Calculated properties

formula & case & functional & remark & Si 2p3/2 binding energy (referenced to the vacuum level of the adsorbate-free surface, calibrated to one measured line) [eV] & XPS chemical shift of Si 2p3/2 from the substrate component [eV] & ΔBE_initial(Si 2p3/2) vs. substrate peak [eV] & final-state relaxation term in BE(Si 2p3/2) − BE(substrate Si 2p3/2) [eV] \\
\hline
bare (100)-oriented silicon surface with asymmetric dimers in a primitive (2×2) pattern & surface Si atom (bonded to 3 Si, and to Ga of the adsorbate; 0.1 Å below the adsorbate-free surface's top heavy atom) beside reacted GaCl3 (split into Ga (on Si) and 3 × Cl (on Si)), coverage 0.85 per nm² & r2SCAN ΔSCF on r2SCAN+rVV10 geometries & its lab check passed, but had no case like this; other products may be lower & 103.81 & -0.44 & -0.41 & -0.03 \\